DFT results

| Crystal | Symmetry | Case | Theory | Remark | Result |
|---|---|---|---|---|---|
| YAuBi$_{2}$ | P4/mmm | V$_\text{Au}^{0}$ center, 32-atom host supercell | vdW-DF2 | - | DOS within ~0.4 eV of E$_{F}$ 0.492 states/eV per atom |
| Ag$_{2}$MnCr$_{2}$S$_{6}$ | C2/m | (010) face, thickness t = 10.2 Å | HISS | - | calculated energy band gap 1.2 eV |
| YMn2O6 | P-31m | vanadium-on-manganese substitution, 1 in every 6 substituted | HSE06 hybrid DFT | - | net μ$_{spin}$ per cell 13 Bohr magnetons; maximum site-projected spin moment 2.686 Bohr magnetons |
| VPd$_{7}$ | I4/mmm | - | SevenNet-l3i5 (machine-learned potential) | - | minimum optical phonon frequency ω$_{min}$ at the Γ point (imaginary modes negative) 96.08 1/cm |
| SrCuF$_{4}$ | I4/mcm | V$_\text{Sr}^{0}$ center, 24-atom host supercell | r2SCAN meta-GGA | - | maximum site-projected spin moment 0.522 Bohr magnetons |
| AlB2-type yttrium disilicide | - | Ir$_\text{Si}$ center, 6.25% Ir-doped | r²SCAN+rVV10 | - | DOS within ~0.4 eV of E$_{F}$ 0.383 states/eV per atom |
| Hf$_{4}$ZrS$_{2}$Se$_{8}$ | P3m1 | Ta$_\text{Hf}$ center (site 4 of 4), 1 out of 12 | r²SCAN0 | doubtful | calculated largest gap near E$_{F}$ 0.502 eV; net μ$_{spin}$ per cell 0.500 Bohr magnetons; maximum site-projected spin moment 0.251 Bohr magnetons |
| Nb$_{2}$Si$_{2}$BiSb | P4mm | - | HSE06 hybrid DFT | - | DOS within ~0.4 eV of E$_{F}$ 0.187 states/eV per atom |
| Zr$_{5}$Te$_{4}$ | I4/m | - | HISS | - | calculated energy band gap 0.0 eV |
| BaZrO3 | Imma | Pb substituting for Ba, 1 in 8 | DFT (PBEsol) | - | substitutional energy 4.4 eV |
| CrPd$_{2}$Au$_{6}$ | C2/m | - | WC | not the ground state | DOS within ~0.2 eV of E$_{F}$ 0.447 states/eV per atom; spin polarisation in the vicinity of the Fermi level 26.65 %; maximum site-projected spin moment 3.757 Bohr magnetons |
| BeZnTe2 | Cm | (010) surface, 6.2 Å film | HSE06 hybrid DFT | - | calculated minimum direct band gap 2.413 eV |
| Ga$_{6}$Al$_{2}$N$_{7}$P | P3m1 | - | r²SCAN-L | - | DOS within ~0.4 eV of E$_{F}$ 0.042 states/eV per atom |
| A15 Nb3Al | Pm-3n | Ir substituting for Al, 1 in 8 | OFR2 | doubtful: it includes the strain energy of another functional's geometry | substitutional energy -1.3 eV |
| chalcopyrite AgInS2 | I-42d | Si substituting for In, 1 in 8 | TM | - | substitutional energy 0.8 eV |
| ordered TiTa$_{0.5}$Nb$_{1.5}$ | P$\bar{1}$ | - | r²SCAN-L | - | DOS within ~0.4 eV of E$_{F}$ 1.479 states/eV per atom |
| Ta$_{3}$V$_{2}$C$_{5}$ | C2/m | (100) face, thickness t = 13.3 Å | HSE06 hybrid DFT | doubtful: it includes the strain energy of another functional's geometry | E$_{surf}$ 3.4 J/m^2 |
| Sn$_{2}$MnTe$_{4}$ | C2/m | (100) face, thickness t = 6.8 Å | PBEsol+DMFT | - | maximum PM-phase persistent d-shell moment 3.708 Bohr magnetons; maximum equal-time d-shell moment 3.835 Bohr magnetons |
| KLaTi2O6 | P4/mmm | N substituting for O (site 3 of 3), 1 in 24 | r2SCAN meta-GGA | - | cell parameter a 3.909 angstrom; unit cell dimension c 7.877 angstrom; mean dopant-site bond length (CN = 2) 1.943 angstrom; per-atom volume change ΔV/V$_{0}$ 0.625 % |
| ordered WSe$_{0.5}$Te$_{1.5}$ | Pm | - | DFT-LDA | - | DOS within ~0.2 eV of E$_{F}$ 0.223 states/eV per atom |
| Rh$_{2}$Ni$_{2}$AsP | P4mm | Rh$_\text{As}^{0}$ center, 24-atom host supercell | r2SCAN meta-GGA | - | spin polarisation in the vicinity of the Fermi level -18.56 %; net μ$_{spin}$ per cell 3.99 Bohr magnetons; maximum site-projected spin moment 1.317 Bohr magnetons |
| PdRhSe$_{3}$ | R$\bar{3}$ | (10$\bar{1}$0) face, thickness t = 3.7 Å | optB88-vdW | doubtful: it includes the strain energy of another functional's geometry | E$_{surf}$ 0.6 J/m^2 |
| CoPt2Pd | R-3m | (11-20) surface, 4.1 Å film | HSE12 | - | workfunction 4.6 eV |
| Nb$_{2}$CuAl$_{3}$ | P6$_{3}$/mmc | Pd$_\text{Cu}$ center, 8.33% Pd-doped | r2SCAN meta-GGA | - | DOS within ~0.4 eV of E$_{F}$ 0.322 states/eV per atom |